crystal & symmetry & system & theory & remark & result \\
\hline
orthorhombic IrPt intermetallic & No. 51 & lattice parameters set to CoPt values & HSE & without LO-TO splitting & top zone-centre optical mode 208 cm⁻¹ \\
tetragonal ordered Cs$_{0.5}$Li$_{0.5}$I & No. 129 & uniaxial strain ε = +1.5% along [001] & GAM & - & ⟨ε$_∞$⟩ 3.005; long-wavelength refractive index n$_∞$ averaged over polarisation directions 1.734; birefringence n$_∥$ − n$_⊥$ relative to the optic axis -0.036 \\
trigonal HfSn$_3$SSe$_7$ & No. 156 & - & optB88-vdW & - & average volume per atom 26 Å³/atom \\
ZrCoNi4 & F-43m & at 2.5 GPa & EAM (force field) & - & average volume per atom 12 Å³/atom \\
orthorhombic ordered Ga$_{0.2}$Sc$_{0.6}$In$_{0.2}$N & No. 44 & - & r²SCAN & - & average volume per atom 11 Å³/atom \\
monoclinic LuHf$_3$Pd$_4$ intermetallic & No. 8 & - & r²SCAN+SOC & doubtful: it includes the strain energy of another functional's geometry & enthalpy of formation -0.7 eV per atom \\
monoclinic manganese mercury chloride (MnHgCl$_2$) & No. 12 & - & GGA-PBEsol & - & net magnetic moment μ 0.0 μ_B/atom \\
orthorhombic Ti$_2$WAl$_9$ intermetallic & No. 69 & - & EAM (force field) & doubtful: it relaxed to a cell whose proportions differ from the given one's by over 8% & VRH shear modulus G 25.76 GPa; aggregate Young's modulus Y (VRH) 69.49 GPa; Hill-averaged Poisson ratio 0.349; longitudinal sound speed in the polycrystalline material 5.081 km s⁻¹; aggregate shear-wave velocity V$_S$ 2.448 km s⁻¹; elastic Debye temperature θ$_D$ 319.8 K \\
tetragonal vanadium iron scandium nitride (VFe$_2$ScN) & No. 123 & - & r²SCAN & - & net magnetic moment μ 0.2 μ_B/atom \\
As2S5 & Fdd2 & - & r²SCAN & - & aggregate shear-wave velocity V$_S$ 1.438 km s⁻¹; elastic Debye temperature θ$_D$ 151.8 K \\
monoclinic ordered Sn$_{0.5}$Ge$_{0.5}$S$_{0.25}$Se$_{0.75}$ & No. 6 & - & HSE & - & calculated smallest direct gap 1.508 eV \\
trigonal titanium phosphide (Ti$_6$P) & No. 162 & - & PET-OMAD-S (machine-learned potential) & - & c$_{44}$ 50.15 GPa; Hill-averaged Poisson ratio 0.328; longitudinal sound speed in the polycrystalline material 6.099 km s⁻¹; aggregate shear-wave velocity V$_S$ 3.088 km s⁻¹; elastic Debye temperature θ$_D$ 399.6 K \\